* glassy Mo<sub>72</sub>Al<sub>28</sub>: r2SCAN meta-GGA (remark: a learned potential made the glass) material density 8.087 g/cm3, mean coordination number ⟨r⟩ 12.627, average bond distance 2.841 angstrom, energy of formation from the elements 0.091 eV atom⁻¹
* Ga<sub>5</sub>Sb<sub>57</sub>Se<sub>38</sub> glass: r²SCAN+rVV10 (remark: a learned potential made the glass) material density 5.57 g/cm3
* (HfO<sub>2</sub>)<sub>0.635</sub>(TiO<sub>2</sub>)<sub>0.198</sub>(SiO<sub>2</sub>)<sub>0.125</sub>(Ta<sub>2</sub>O<sub>5</sub>)<sub>0.042</sub> glass: r²SCAN+rVV10 (remark: a learned potential made the glass) material density 7.365 g/cm3, E 131.964 GPa, mean coordination of the cations 5.841, average bond distance 2.027 angstrom, energy of formation from the elements -3.483 eV atom⁻¹
* (HfO<sub>2</sub>)<sub>0.512</sub>(Al<sub>2</sub>O<sub>3</sub>)<sub>0.19</sub>(TiO<sub>2</sub>)<sub>0.298</sub> glass: r²SCAN+rVV10 (remark: a learned potential made the glass) material density 6.484 g/cm3, E 153.660 GPa, mean coordination of the cations 5.701, average bond distance 1.987 angstrom, energy of formation from the elements -3.471 eV atom⁻¹
* (In<sub>2</sub>O<sub>3</sub>)<sub>0.481</sub>(GeO<sub>2</sub>)<sub>0.326</sub>(HfO<sub>2</sub>)<sub>0.193</sub> glass: r²SCAN+rVV10 (remark: a learned potential made the glass) material density 6.68 g/cm3
* (SnO<sub>2</sub>)<sub>0.747</sub>(Al<sub>2</sub>O<sub>3</sub>)<sub>0.149</sub>(MgO)<sub>0.103</sub> glass: r²SCAN+rVV10 (remark: a learned potential made the glass) material density 5.75 g/cm3
* Si<sub>0.55</sub>Al<sub>0.45</sub>O<sub>1.121</sub>N<sub>0.436</sub> glass: a learned potential mass density ρ<sub>m</sub> 2.748 g/cm3, atomic density (N) 81.968 atoms/nm³, average cation CN 4.136
* Si<sub>0.78</sub>Al<sub>0.14</sub>B<sub>0.08</sub>O<sub>1.519</sub>N<sub>0.247</sub> glass: r²SCAN+rVV10 (remark: a learned potential made the glass) material density 2.398 g/cm3, E 86.776 GPa, mean coordination of the cations 3.936, average bond distance 1.646 angstrom, energy of formation from the elements -2.636 eV atom⁻¹